Computed values

- SnZnCu₂SeS₃ (space group Cm): mBEEF (remark: doubtful: it includes the strain energy of another functional's geometry) energy of mixing from Cu2ZnSnS4 and Cu2ZnSnSe4 in the P-42m structure 5.715 meV/atom